First-principles data

Calculations on ordered V3Sn0.5Ge0.5 (space group P-6m2, hexagonal) with rSCAN yield a calculated band gap of 0.00 eV. Calculations on ordered Nb0.75Ta0.25N (space group Pm-3m, cubic) with WC (remark: doubtful) yield a density of states within about 0.2 eV of the Fermi level of 0.420 states/eV per atom. Calculations on α-AlLiO2 with PBE yield a calculated smallest direct gap of 6.303 eV. Calculations on SbBN2 (space group P-3m1) with rev-vdW-DF2 yield a calculated smallest direct gap of 2.193 eV. Calculations on α-cristobalite SiO2 (space group P41212) (at 6 GPa) with PBEsol yield an electron effective mass of 0.47 electron masses. Experiment gives SiO2 (amorphous) an electron mass of 0.5 m_e (film, tunnelling effective mass, thermally grown thin oxide, Fowler-Nordheim tunnelling). With SevenNet-l3i5 (machine-learned potential), we obtain for Zn2ScAl3O8 (space group Cm) (remark: without LO-TO splitting) a highest zone-center phonon of 700 cm⁻¹. Calculations on Ga2NiZn (space group P-3m1, trigonal) with PET-OMat-S (machine-learned potential) yield a lowest optical phonon at the zone centre (negative if imaginary) of 91.54 cm⁻¹. With PBE, we obtain for Ru2PtCoSi4 (space group Pm) a volume of 13.5 Å³ per atom. With PBE, we obtain for Zr2TiSiO8 (space group I-4m2) (-1% biaxial strain in the (001) plane) a calculated band gap of 3.50 eV. Calculations on GeHfO8Si2 (space group C2, monoclinic) with r²SCAN yield a volume of 16.5 Å³ per atom. Calculations on ordered AlP0.5As0.5 (space group R3m, rhombohedral) with SevenNet-0+D3(BJ) (machine-learned potential) yield a volume of 21.5 Å³ per atom. With vdW-DF2, we obtain for a 2D form of ordered Hf0.5Zr0.5SnSe4 (-2.4% uniaxial strain in its plane, at right angles to a shortest lattice vector) a work function of 6.05 eV. With r²SCAN, we obtain for ordered Hf0.25Zr0.25Ti0.5O2 (space group C222, orthorhombic) a lattice constant a of 5.507 Å, a lattice constant b of 10.11 Å, a lattice constant c of 5.507 Å, a density of 5.343 g/cm³ and a mean distance to the nearest neighbour of 1.985 Å. Calculations on Ge2HfO8Si (space group Pm, monoclinic) with r²SCAN yield a formation energy of -2.54 eV per atom. Calculations on Mg2TiGeO6 (space group R3) with mBJ yield an electron effective mass of 2.44 electron masses. Calculations on AuIn2 (space group Fm-3m) with CHGNet 0.3.0 (machine-learned potential) yield a shear modulus (Hill average) of 3.03 GPa, a Young's modulus (Hill average) of 8.88 GPa, an elastic constant C11 of 45.90 GPa, an elastic constant C12 of 38.33 GPa, an elastic constant C44 of 2.61 GPa and a Poisson's ratio (Hill average) of 0.464.